tetragonal ordered LaAs0.5Sb0.5 (110) surface (P4/mmm), 18.9 Å thick film
functional: PET-OMat-S (machine-learned potential)
surface formation energy: 0.46 J m⁻²

CaPtGeSi2 (I4mm), (100) surface, 6.4 Å film
functional: HSE06
remark: doubtful: it includes the strain energy of another functional's geometry
surface formation energy: 0.97 J m⁻²

rhombohedral Ca2BiS (11-20) surface (R-3m), 4.0 Å thick film
functional: PET-OMat-S (machine-learned potential)
surface formation energy: 0.54 J m⁻²

tetragonal Rb2KTcO4 (100) surface (I-4), 15.8 Å thick film
functional: SevenNet-l3i5 (machine-learned potential)
surface formation energy: 0.17 J m⁻²